crystal	symmetry	case	method	result
Ni$_{2}$InSn$_{2}$	-	(100)-oriented film, about 9 Å thick ({100} on the underlying tetragonal axes), with Bi for the outermost Sn	DFT-PBEsol	mean distance to the nearest neighbour 2.596 Å; height between the outermost atoms 7.180 Å; distance from a replaced site to the nearest atom of the rest of the film 2.708 Å
PtPd$_{2}$Te$_{3}$Se$_{3}$	R3	2D slab, 1 layer	r²SCAN+D3(BJ)	mean distance to the nearest neighbour 2.584 Å; height between the outermost atoms 2.732 Å; lattice constant a 6.625 Å
Cs$_{2}$PoCl$_{2}$Br$_{4}$	I4/mmm	(101) surface, 12.5 Å film	DFT-HSE06	mean distance to the nearest neighbour 2.918 Å; distance between the film's outermost nuclei 9.720 Å; shortest distance between two atoms 2.595 Å
Ba$_{2}$Au	Fd-3m	(001) surface, 9.9 Å film	DFT-r2SCAN	mean distance to the nearest neighbour 3.224 Å; distance between the film's outermost nuclei 6.533 Å; shortest distance between two atoms 3.221 Å